Calculated properties

| Crystal | Symmetry | Functional | Im ε_inter at ħω = 0.5 eV | Im ε_inter at ħω = 0.75 eV | Im ε_inter at ħω = 1 eV | Im ε_inter at ħω = 1.25 eV | Im ε_inter at ħω = 1.5 eV | Im ε_inter at ħω = 2 eV |
|---|---|---|---|---|---|---|---|---|
| Pd5Au2Zn | I4/mmm | r²SCAN | 75 | 48 | 35 | 32 | 22 | 14 |
| LaMg3Ag4 | R-3m | r²SCAN | 69 | 75 | 43 | 23 | 18 | 13 |
| vanadium disulfide | R-3m | r²SCAN+rVV10 | 29 | 22 | 26 | 19 | 10 | 16 |
| RbMnTe2 | I-4m2 | r²SCAN+rVV10 | 23 | 7.9 | 3.5 | 2.4 | 1.6 | 0.23 |